Computed values

We ran DFT (PBEsol) on Ge2Nb2O7 (No. 12) and found that its volume per atom is 13 Å³/atom.
We ran r2SCAN+D3(BJ)-ATM on RbCsAg2Au2P2 (C2) and found that its volume per atom is 31 Å³/atom.
When GaAlIn2N4 (No. 7) is calculated with PET-OMAD-S (machine-learned potential), the volume per atom is 13 Å³/atom.
When MgAl2SnAs4 (No. 121) is calculated with TM, the volume per atom is 25 Å³/atom.
We ran r2SCAN+SOC on TaNbMo8 (Cmmm) and found that its volume per atom is 16 Å³/atom.
We ran PET-OMat-S (machine-learned potential) on YNi2GeAs (No. 107) and found that its volume per atom is 16 Å³/atom.
We ran MS2 on RuPtGaGe (F-43m) and found that its volume per atom is 14 Å³/atom.
We ran PBEsol+D3(BJ) on KLaPbF6 (P3) (remark: doubtful) and found that its volume per atom is 15 Å³/atom.